DFT results

HSE gives a (10-10) slab of SrSn2Se3 in P-3m1, no. 164 (3.7 Å film) a theoretical bandgap of 1.1 eV. PBEsol+DMFT predicts that Mg4Rh8AlSi3 in Pm-3m, no. 221 has a theoretical bandgap of 0.0 eV.